DFT results

rhombohedral AgCu₂Al₂ in No. 160 by DFT-PBE -> density of states within about 0.4 eV of the Fermi level 0.318 states/eV per atom
trigonal TiMoN₂ in No. 164 by MACE-MPA-0 (machine-learned potential) -> formation energy -0.97 eV/atom
wurtzite zinc selenide in No. 186, Al incorporated on the Zn sublattice (Al_Zn), 8.33% Al-doped, under +2% (0001) epitaxial strain by DFT-PBEsol -> theoretical widest gap near the Fermi level 0.950 eV, theoretical gap between filled and empty levels 0.000 eV [experiment: undoped ZnSe (wurtzite, P63mc): band gap = 2.8 eV (0 K, direct)]
monoclinic ordered W₀.₅Mo₀.₅O₃ in No. 6, ultrathin sheet, 1-layer by optB86b-vdW (remark: doubtful) -> electron affinity 7.68 eV
CaCdZn in Ima2, (010) surface, 8.0 Å film by DFT-PBE -> mean distance to the nearest neighbour 2.861 Å, distance between the film's outermost nuclei 6.964 Å, shortest distance between two atoms 2.663 Å
fergusonite lutetium tantalate in No. 15, W incorporated on the Ta sublattice (W_Ta), 1/4 substitution by LAK (remark: doubtful: it includes the strain energy of another functional's geometry) -> substitution energy 3.73 eV
Nb4N5 in I4/m, (001) surface, 4.3 Å film by DFT-PBEsol (remark: doubtful: it includes the strain energy of another functional's geometry) -> surface energy 1.43 J/m2
monoclinic SnPbI₄ in No. 10 by SevenNet-l3i5+D3(BJ) (machine-learned potential) -> energy of mixing from PbI2 and SnI2 in the P-3m1 structure 0.942 meV/atom